First-principles data

## Y2Rh2Si (C2/c)
r2SCAN meta-GGA results
states at the Fermi level: 0.65 per eV per atom

## tetragonal Pd-Ni-Al compound Pd2NiAl (I4/mmm, tetragonal)
r2SCAN meta-GGA results
states at the Fermi level: 0.69 per eV per atom

## Y6Rh5Ag (Immm)
r2SCAN meta-GGA results
states at the Fermi level: 0.52 per eV per atom

## monoclinic Ca-Mn-Rh compound Ca2MnRh2 (C2/c, monoclinic)
r2SCAN meta-GGA results
states at the Fermi level: 0.42 per eV per atom

## Cu3Au5 (Cmmm)
r2SCAN meta-GGA results
states at the Fermi level: 0.28 per eV per atom

## orthorhombic lanthanum zinc gallium germanide LaZn2GaGe (Imm2, orthorhombic)
r2SCAN meta-GGA results
states at the Fermi level: 0.22 per eV per atom

## orthorhombic V-Ru-Ga compound V12RuGa3 (Pmmm, orthorhombic)
r2SCAN meta-GGA results
states at the Fermi level: 1.12 per eV per atom

## tetragonal Hf-V compound HfV2 (I4/mmm, tetragonal)
r2SCAN meta-GGA results
states at the Fermi level: 0.89 per eV per atom

## tetragonal Zr-Pt-Cd compound ZrPt6Cd (P4/mmm, tetragonal)
r2SCAN meta-GGA results
states at the Fermi level: 0.73 per eV per atom

## orthorhombic Y-Ni-Ga compound Y3Ni4Ga4 (Immm, orthorhombic)
r2SCAN meta-GGA results
states at the Fermi level: 0.66 per eV per atom

## monoclinic La-Ru-Sn compound La4Ru2Sn (Cc, monoclinic)
r2SCAN meta-GGA results
states at the Fermi level: 0.32 per eV per atom

## La10Ge3P3 (P-62m)
r2SCAN meta-GGA results
states at the Fermi level: 0.98 per eV per atom

## orthorhombic Ba-In compound Ba5In9 (Cmcm, orthorhombic)
r2SCAN meta-GGA results
states at the Fermi level: 0.27 per eV per atom

## orthorhombic La4AsP2 (Cmcm, orthorhombic)
r2SCAN+rVV10 results
states at the Fermi level: 0.50 per eV per atom

## rhombohedral Mn-Co compound Mn5Co2 (R-3m, rhombohedral)
r2SCAN meta-GGA results
states at the Fermi level: 0.49 per eV per atom

## tetragonal Y-Sc-Pd compound YSc3Pd4 (P4/mmm, tetragonal)
r2SCAN meta-GGA results
states at the Fermi level: 0.59 per eV per atom

## Sc6Ir5Zn (Immm)
r2SCAN meta-GGA results
states at the Fermi level: 0.37 per eV per atom

## monoclinic rubidium nickel plutonium selenide RbNiPuSe3 (P21/m, monoclinic)
r2SCAN+rVV10 results
states at the Fermi level: 0.64 per eV per atom

## orthorhombic titanium zinc oxide Ti2ZnO (Cmcm, orthorhombic)
r2SCAN meta-GGA results
states at the Fermi level: 0.50 per eV per atom

## tetragonal Ti-Ir-Pt compound TiIr2Pt (P4/mmm, tetragonal)
r2SCAN meta-GGA results
states at the Fermi level: 0.35 per eV per atom

## hexagonal La-Ni-Pt compound LaNiPt (P-6m2, hexagonal)
r2SCAN meta-GGA results
states at the Fermi level: 0.47 per eV per atom

## orthorhombic Ca-In-Ga compound Ca2In3Ga (Pmm2, orthorhombic)
r2SCAN meta-GGA results
states at the Fermi level: 0.42 per eV per atom

## monoclinic Sc-Ru-Zn compound Sc8RuZn2 (C2/m, monoclinic)
r2SCAN meta-GGA results
states at the Fermi level: 0.55 per eV per atom

## Mg2AuGa3 (Pmm2)
r2SCAN meta-GGA results
states at the Fermi level: 0.27 per eV per atom

## tetragonal Nb-W-Mo compound NbW6Mo (P4/mmm, tetragonal)
r2SCAN meta-GGA results
states at the Fermi level: 0.35 per eV per atom

## CeNi2B2C (I4/mmm)
r2SCAN meta-GGA results
states at the Fermi level: 0.68 per eV per atom

## orthorhombic hafnium ruthenium phosphide HfRuP (Pnma, orthorhombic)
r2SCAN meta-GGA results
states at the Fermi level: 0.59 per eV per atom

## orthorhombic titanium germanide Ti3Ge (Pmmn, orthorhombic)
r2SCAN meta-GGA results
states at the Fermi level: 0.62 per eV per atom

## Ba4Pd2Bi5 (P2/m)
r2SCAN+rVV10 results
states at the Fermi level: 0.42 per eV per atom

## orthorhombic calcium beryllium plutonium nitride CaBePu2N4 (Cmcm, orthorhombic)
r2SCAN meta-GGA results
states at the Fermi level: 0.14 per eV per atom

## Mg2MnAu9 (P4/mmm)
r2SCAN meta-GGA results
states at the Fermi level: 0.31 per eV per atom

## Pd8In2P (P4/mmm)
r2SCAN meta-GGA results
states at the Fermi level: 0.25 per eV per atom